monoclinic Ge7Si (space group Cm, No. 8), uniaxially strained by +1.5% along [100] by HSE06@PBE -> theoretical smallest direct gap 0.817 eV
monoclinic SnSi7C2 (space group Cm, No. 8) by HSE06 (remark: doubtful) -> theoretical smallest direct gap 0.798 eV